Computed values

Task: estimate the r2SCAN result for Cs<sub>2</sub>CuCl<sub>2</sub>F<sub>4</sub> [I4/mmm, No. 139].
Answer: avg. Bader vol. (Cs) 33.0 Å³, avg. Bader vol. (Cu) 9.6 Å³, avg. Bader vol. (Cl) 24.9 Å³ and avg. Bader vol. (F) 15.4 Å³

Task: estimate the r²SCAN+rVV10 result for Tl2LaPmS4 [P2/m].
Answer: avg. Bader vol. (Tl) 30.8 Å³, avg. Bader vol. (La) 21.1 Å³, avg. Bader vol. (Pm) 18.7 Å³ and avg. Bader vol. (S) 30.7 Å³

Q: What does r2SCAN give for Na2CaZrSi2O7F2 [P21/c]?
A: The avg. Bader vol. (Na) is 8.3 Å³, the avg. Bader vol. (Ca) is 11.9 Å³, the avg. Bader vol. (Zr) is 10.0 Å³, the avg. Bader vol. (Si) is 2.8 Å³, the avg. Bader vol. (O) is 16.4 Å³ and the avg. Bader vol. (F) is 16.1 Å³.

Task: estimate the r2SCAN result for Ca<sub>4</sub>Rh<sub>7</sub>Sn<sub>6</sub> [Im-3m, No. 229].
Answer: avg. Bader vol. (Ca) 12.7 Å³, avg. Bader vol. (Rh) 21.6 Å³ and avg. Bader vol. (Sn) 22.4 Å³

Task: estimate the r2SCAN result for FePt5Ag2 [I4/mmm].
Answer: avg. Bader vol. (Fe) 9.4 Å³, avg. Bader vol. (Pt) 16.9 Å³ and avg. Bader vol. (Ag) 14.8 Å³

Task: estimate the r²SCAN+rVV10 result for C<sub>14</sub>H<sub>12</sub>N<sub>4</sub>O<sub>4</sub> [P-1, No. 2].
Answer: avg. Bader vol. (C) 8.7 Å³, avg. Bader vol. (H) 5.5 Å³, avg. Bader vol. (O) 15.4 Å³ and avg. Bader vol. (N) 16.6 Å³

Q: What does r²SCAN+rVV10 give for C<sub>7</sub>H<sub>7</sub>N<sub>3</sub>O<sub>2</sub>S [P-1, No. 2]?
A: The avg. Bader vol. (C) is 9.7 Å³, the avg. Bader vol. (H) is 4.5 Å³, the avg. Bader vol. (O) is 16.4 Å³, the avg. Bader vol. (N) is 12.3 Å³ and the avg. Bader vol. (S) is 31.0 Å³.

Task: estimate the r²SCAN+rVV10 result for In<sub>3</sub>Ga<sub>2</sub>Bi<sub>2</sub> [C2/m, No. 12].
Answer: avg. Bader vol. (In) 26.9 Å³, avg. Bader vol. (Ga) 20.8 Å³ and avg. Bader vol. (Bi) 35.0 Å³

Q: What does r2SCAN give for LaRhPdSn [P-3m1, No. 164]?
A: The avg. Bader vol. (La) is 21.6 Å³, the avg. Bader vol. (Rh) is 21.3 Å³, the avg. Bader vol. (Pd) is 21.5 Å³ and the avg. Bader vol. (Sn) is 22.5 Å³.

Task: estimate the r²SCAN+U result for Sr<sub>2</sub>Co(OH)<sub>6</sub> [P2<sub>1</sub>/c, No. 14].
Answer: avg. Bader vol. (Sr) 16.2 Å³, avg. Bader vol. (Co) 9.5 Å³, avg. Bader vol. (O) 14.7 Å³ and avg. Bader vol. (H) 2.1 Å³

Q: What does r2SCAN give for RaGeF<sub>6</sub> [R-3, No. 148]?
A: The avg. Bader vol. (Ra) is 26.5 Å³, the avg. Bader vol. (Ge) is 5.4 Å³ and the avg. Bader vol. (F) is 13.9 Å³.

Q: What does r2SCAN give for YMg<sub>14</sub>Sb [Amm2, No. 38]?
A: The avg. Bader vol. (Y) is 22.0 Å³, the avg. Bader vol. (Mg) is 20.0 Å³ and the avg. Bader vol. (Sb) is 48.7 Å³.